Computed values

PBEsol on HSE06 geometries run on MgO [Fm-3m], Li on Mg's site next to N on O's site, charge +3, spin 1/2, about Cs symmetry, nucleus: Mg with 6 O at 1.97 to 2.15 Å and 1 N at 2.46 Å, 2.46 Å from the atom with the most spin finished: C_Q(²⁵Mg) = 2.68 MHz, Voronoi atomic spin population ρ = 0.005 electrons